Computed values

Formula, Space group, System, Method, Remark, Result
hydroxyl-covered monoclinic ZrO2(001) with a bridging OH density of 7.5 × 10¹⁴ cm⁻², -, "C atom (in C6H17HfN2O; bonded to 2 H, N and C; one of 2 alike) of the adsorbed product of the step O-Hf(NEtMe)3* + H2O → O-Hf(NEtMe)2(OH)* + HNEtMe (earlier: Hf(NEtMe)4 binds at O-H and loses NEtMe as HNEtMe), coverage 0.93 per nm²", PBEsol ΔSCF on r2SCAN+rVV10 geometries, not checked against measurements; the product may have lower forms, "core-level C 1s binding-energy shift (relative to C bonded to 2 H, N and C in gaseous Hf(NEtMe)4) -0.62 eV"
Au, Fm-3m, "1/2⟨110⟩ edge dislocation with an H interstitial, Burgers vector 1/2⟨110⟩, line along ⟨112⟩, glide plane (111), one defect per 10.0 Å of line", DFT-PBEsol, -, distance from H to its nearest atom (in the bulk) 1.87 Å; Löwdin charge of H (in the bulk) -0.23 e
"AlN(10-10), with one NH2 on each top Al and one H on each top N", -, "band of the antisymmetric Al-N stretch of N bonded to three Al and Hf (3 modes per cell) at the reacting site after the step N-H* + N-Hf(NH2)3* → (N)2Hf(NH2)2* + NH3 (earlier: HfCl4 binds at N-H and loses Cl as HCl, then NH3 replaces the grafted group's Cl with NH2, releasing HCl (three times)), 0.9 nm² cell", DFT-PBEsol, not checked against measurements; the product may have lower forms, "infrared intensity (per cell, field normal to the surface) 130 km/mol"
diffusion of the interstitial H along the Σ3 (112)[1-10] symmetric tilt grain boundary in fluorite CoSi2, -, -, DFT-PBEsol, not checked against measurements, segregation energy from the same defect in bulk CoSi2 (negative if bound) -0.44 eV
Ru(cymene)(chd)(a) → Ru(cyclo[C(CH(CH2)(CH3))CHCHC(CH3)CHCH])(chd)(a) + H(a) on the Ru(10-15) facet precovered by NH at 5.9 per nm², -, "1.69 nm² cell, chd: 1,3-cyclohexadiene, cymene: p-cymene", harmonic transition-state theory on rev-vdW-DF2, "this method missed its lab check on clean surfaces' barriers; the layer rearranges into a higher form than its reference, and a lower one may exist; the search may have missed a lower arrangement of the layer; a lower path, on which other bonds change too, may exist; may be too fast, as any rise to the separated fragments isn't counted", "log10 of the reaction probability per collision from the gas (300 °C, if the layer doesn't block it) 0.0"
"Ge(111), with one H on each top Ge atom, after adsorbing 3.2 H per nm²", -, "removal of one surface atom as GeH3(g), 1.25 nm² cell", r2SCAN+rVV10, "not checked against measurements; a rebuilt layer, which a real surface needn't reach; an upper bound", "removal energy (at the easiest site found, with any ligands taken from the surface) 2.81 eV"
arsenic vacancy near the interface between HfO2 and Ga-terminated GaAs(001), -, "4.7 Å into the GaAs from interface 1, the upper cation-terminated (001) face of GaAs against HfO2, at a site bonded to 4 Ga", hybrid DFT (HSE06), one site in one model; one charge is only metastable; this method missed its lab check, vertical level above valence band of GaAs (charge +3 to +2) 0.43 eV; relaxation energy after the vertical transition (charge +3 to +2) 0.46 eV; vertical level above valence band of GaAs (charge +2 to +3) -0.60 eV; relaxation energy after the vertical transition (charge +2 to +3) 0.57 eV; mass-weighted displacement ΔQ between the charge states (+3/+2) 5.5 amu^½ Å
Ga2O3 in the amorphous state, -, "O atom (bonded to 3 Ga; 3.24 Å from the defect) at an O vacancy (charge 0; the missing O was bonded to 3 Ga; nearest metals Ga at 1.4 Å, Ga at 1.5 Å, Ga at 2.8 Å, Ga at 3.2 Å and Ga at 3.3 Å)", DFT (r2SCAN), such values missed their lab check; a learned potential made the glass, quadrupole coupling C_Q of ¹⁷O 6.67 MHz; field-gradient asymmetry η 0.03
short-circuited Pt(110)/ZrO2(100)/Pt(110) capacitor with a tetragonal (P42/nmc) film, -, "8 cation planes thick, clamped to the polar phase's lattice, pseudocubic indices, fourfold axis in the plane along the polar phase's long axis, fcc Pt strained to fit the film, abrupt single-domain model", r2SCAN+rVV10, the same calculation in HSE06 missed its lab check; the electrode is strained by up to 5.3%; an electrode reconstructed, electron barrier (mean of both interfaces) 1.92 eV; hole barrier (mean of both interfaces) 2.67 eV
amorphous 2:1:3 indium-gallium-zinc oxide, -, "Ga atom (bonded to 4 O at 1.82 to 1.89 Å) (the higher in coupling of 2 such), defect-free, quenched sample 3", HSE06 on r2SCAN geometries, such values missed their lab check; a learned potential made the glass, quadrupole coupling C_Q of ⁷¹Ga -12.2 MHz
zinc blende Si0.5Ge0.5, -, "point defect Ag_{Si}, an ordered alloy, charge +1, spin 1, about Cs symmetry, nucleus: Ge with 4 Si at 2.40 Å, 3.84 Å from the atom with the most spin, mean of 2 alike", PBEsol on HSE06 geometries, the isotropic part lacks core polarization, isotropic ⁷³Ge hyperfine coupling a -3.56 MHz; axial ⁷³Ge hyperfine coupling b (A∥ = a + 2b) -0.96 MHz
PO(a) → O(a) + P(a) dissociation step on the Rh(100) facet, -, -, RPBE//rev-vdW-DF2, -, activation barrier from the adsorbed reactant 1.78 eV
bare Ir(111) surface, -, "band of the twist of CH2 bonded to two C (mixed with the wag of CH2 bonded to C and Ir; the higher in wavenumber of 2 such; one mode per cell) at the reacting site after the step Ru(EtCp)2 → C14H17Ru* + H* (Ru(EtCp)2 dissociates at a C-H bond of an ethyl's CH3), 1.0 nm² cell", rev-vdW-DF2, such values missed their lab check in r2SCAN+rVV10; the product may have lower forms, harmonic wavenumber 1178 cm-1
Cl transfer to the surface (SiH3Cl* → SiH3* + Cl*) on the Si-terminated Mo3Si(110) slab with a preadsorbed Br layer of 7.4 atoms nm⁻², -, 1.35 nm² cell, optB88-vdW//rev-vdW-DF2, "the same calculation in rev-vdW-DF2 missed its lab check on clean surfaces' barriers; the layer rearranges into a higher form than its reference, and a lower one may exist; an adsorbed state may be short-lived", reverse activation barrier from the separately adsorbed products 0.08 eV
HCHO(a) → HCO(a) + H(a) on the Mo(110) surface with a preadsorbed chlorine density of 8.9 atoms/nm², -, 1.12 nm² cell, harmonic transition-state theory on optB88-vdW//rev-vdW-DF2, "the same calculation in rev-vdW-DF2 missed its lab check on clean surfaces' barriers; the layer rearranges into a higher form than its reference, and a lower one may exist", "log10 of the forward rate constant in s⁻¹ (200 °C) 6.8; log10 of the forward rate constant in s⁻¹ (300 °C) 7.9; log10 of the forward rate constant in s⁻¹ (400 °C) 8.7; log10 of the backward rate constant in s⁻¹ (300 °C, per site at unit coverages) 6.9"
bare TiN(100), -, "C atom (bonded to 3 H and Si) of intact adsorbed SiMeCl3, coverage 0.86 per nm²", RPBE ΔSCF on r2SCAN+rVV10 geometries, "not checked against measurements; at best metastable, as a reacted form is lower", "core-level C 1s binding-energy shift (relative to C bonded to 3 H and Si in gaseous SiMeCl3, after adding the adsorbate-free surface's work function) -3.17 eV"
bare Cu(111) surface, -, "band of the rock of CH2 bonded to C and S (mixed with the rock of CH3 bonded to C; one mode per cell) at the reacting site after the step EtSH → SEt* + H* (EtSH dissociates at a bond to H), 0.9 nm² cell", DFT-PBEsol, not checked against measurements; the product may have lower forms, "infrared intensity (per cell, field normal to the surface) 1.4 km/mol"
Cu(P(CH3)3)Cp adsorbed on Al-terminated θ-CuAl2(001) precovered with 3.3 (Cp) per nm², -, 1.83 nm² cell, RPBE//rev-vdW-DF2, the same calculation in rev-vdW-DF2 missed its lab check on clean surfaces; the search may have missed a lower arrangement of the layer, formation energy (against Cu(P(CH3)3)Cp(g)) 0.49 eV
Sc–N bond cleavage in ScCl2(H2O)-NHSc(OH)2(H2O) (a cluster model of ScN) by H3PO4 in aqueous solution, -, "3 further explicit waters, etchant at 1 mol/L, an alternative to the lowest path found, a path on which the metal first binds the new group", r2SCAN-D4/SMD//B3LYP-D4, "this method missed its lab check; the metal has fewer neighbors than in many solids, so may react far more easily than its film; the metal may hold too few waters; ωB97M-V's barriers on metals are below measured ones; forms with a further bridge, which can be much lower, were left out", Gibbs energy barrier at 25 °C (largest rise from the reactants or any minimum reached first) 69.1 kJ/mol
Si3H8* dissociation to SiH3SiH2* and SiH3* on the Si-terminated NbSi2(10-12) surface at a precoverage of 16.9 Nb nm⁻², -, 1.53 nm² cell, harmonic transition-state theory on optB88-vdW//rev-vdW-DF2, "the same calculation in rev-vdW-DF2 missed its lab check on clean surfaces' barriers; the surface itself rearranges; the layer rearranges into a lower form than its reference; an adsorbed state may be short-lived; the layer is metastable; only an estimate, as no saddle converged; may be too fast, as any rise to the separated fragments isn't counted; a reactant or product has no intact minimum", "log10 of the backward rate constant in s⁻¹ (300 °C, per site at unit coverages) -10.0"
α-cristobalite SiO2(101) with a single-silanol surface concentration of 4.9 × 10¹⁴ cm⁻², -, "reaction O-SnBr3* + NH3 → O-SnBr2(NH2)* + HBr (co-reactant's ligand exchange; following O-H* + SnBr4 → O-SnBr3* + HBr; the grafted Sn is bonded to one O of the surface), 1.63 nm² cell", r2SCAN+rVV10, charges from the smooth valence density, Bader charge of the reacting O atom at the transition state -1.45 e; Bader charge of the reacting Sn atom at the transition state 2.01 e; Bader charge of the reacting Br atom at the transition state -0.51 e; Bader charge of the reacting N atom at the transition state -1.36 e
clean GaAs(001)-c(4×4)α, -, "reaction Sb(CH3)3(g) → Sb(CH3)2* + CH3* (dissociative adsorption; Sb(CH3)2 goes to the Ga atom and CH3 to the As atom) at the two atoms of one dimer (bare Ga and bare As), the dimer is the middle one of its block, 1.28 nm² cell", r2SCAN+rVV10, -, zero-point correction to the activation barrier (from the adsorbed state) -0.17 eV; zero-point correction to the transition-state energy (relative to the separated reactants) -0.12 eV; zero-point correction to the adsorption energy before reaction 0.05 eV; zero-point correction to the reaction energy (from the separated reactants to the product) 0.05 eV
GeSe in the amorphous state, -, "one He atom, at one cell's lowest site, centred 3.56 Å from the nearest atom of the undisturbed glass, closest contact He to Se 3.56 Å", r2SCAN+rVV10, not checked against measurements; a learned potential made the glass, "solution energy (from the free gas, negative if bound) -0.03 eV; zero-point correction to the solution energy 0.02 eV"
Si-Cl bond cleavage in SiH(SiH3)2-Cl (cluster model of halogen-etched Si) by aqueous HF2⁻, -, "3 further explicit waters, etchant at 1 mol/L, associative path", ωB97M-V/SMD//B3LYP-D4, "this method missed its lab check; no saddle was found, so a constrained structure stands in for it", electronic energy of the second transition state relative to the separated reactants (Si-Cl breaks) -70.5 kJ/mol
"hydroxylated monoclinic HfO2(-111), with 2.3 terminal OH, 2.3 bridging OH and 2.3 H2O per nm²", -, "reaction O-H* + Zr(NMe2)4 → O-Zr(NMe2)3* + HNMe2 (first ligand exchange), 1.31 nm² cell", HSE06-D3(BJ)//r2SCAN+rVV10, r2SCAN+rVV10 missed its lab check on barriers; a barrierless path may exist; other bonds change too, activation barrier (from the adsorbed state) 0.03 eV; transition-state energy (relative to the separated reactants) -1.61 eV; reverse barrier (from the adsorbed products) 0.18 eV
amorphous 1:1:4 indium-gallium-zinc oxide, -, "Zn atom (bonded to 4 O; 3.46 Å from the defect) at an O vacancy holding two H (charge 0; as two H on metals; the missing O was bonded to 1 In, 1 Ga and 2 Zn; nearest metals Ga at 1.8 Å, Zn at 2.1 Å, In at 2.4 Å, Zn at 2.6 Å and Ga at 3.3 Å)", DFT (r2SCAN), such values missed their lab check; a learned potential made the glass, quadrupole coupling C_Q of ⁶⁷Zn -19.7 MHz; field-gradient asymmetry η 0.60
"Si(100)-(2×1), with one NH2 and one H on each dimer, and every NH2 on the same side of the row", -, "band of the rock of CH2 bonded to C and N (mixed with the rock of CH3 bonded to C; one mode per cell) at the reacting site after the step N-H* + Hf(NEtMe)4 → N-Hf(NEtMe)3* + HNEtMe, 1.2 nm² cell", rev-vdW-DF2, the product may have lower forms, harmonic wavenumber 768 cm-1
Al₇BN₈, "Cm, #8", "bismuth dopant on an aluminum site, an ordered alloy, on the 4b site with 4 N neighbours at a mean 1.88 Å", hybrid DFT (HSE06), "spin-orbit coupling matters here, and is left out; a charge may not be stable; the host's gap may be too narrow", transition level above valence band (0/-1) 4.38 eV; transition level below conduction band (0/-1) 0.66 eV
"Si(NH2)(OH)2-NH2 + H3PO4 reaction in water (Si–N bond breaking, silicon nitride cluster model)", -, "3 further explicit waters, etchant at 1 mol/L, associative path", r2SCAN-D4/SMD//B3LYP-D4, this method missed its lab check, "Gibbs energy of the second intermediate relative to the separated reactants (adduct, 25 °C) -28.3 kJ/mol; Gibbs energy of the third intermediate relative to the separated reactants (adduct, 25 °C) -77.3 kJ/mol"
MoSi2, I4/mmm, 0.2 at.% excess Si, r2SCAN + dilute-defect thermodynamics, this method missed its lab check on diffusion in compounds; may not be converged with the cell's size, "effective activation energy at 300 °C of diffusion by the Si vacancy, formation plus migration (along c) 4.87 eV"
an extra Ge atom in amorphous Si4O5N2, -, "charge +2, Fermi level at mid-gap, mean over cells' lowest sites", DFT (r2SCAN), not checked against measurements; a learned potential made the glass, solution energy (against bulk Ge) 2.81 eV; solution energy (against a free Ge atom) -1.07 eV
zinc blende InP, F-43m, "P_{In}–P_{In} pair, charge -2, C1 symmetry, local vibrational mode: the 5th highest of 10 found about its light atoms", DFT (r2SCAN), further local modes may be missing, angle of the motion from a ⟨110⟩ direction (for the other of the defect's two P) 25 degrees